Simulation summary

At the DD-RSH-CAM level, a $\mathrm{N_{i}}$ center in cubic Ga$_3$AlP$_4$ (space group P-43m) (an ordered alloy) shows a nearest-neighbour N–P distance, charge state +2 of 1.64 angstrom, a nearest-neighbour N–P distance, charge state +1 of 1.59 angstrom, a nearest-neighbour N–P distance, charge state 0 of 1.63 angstrom and a nearest-neighbour N–P distance, charge state -1 of 1.68 angstrom.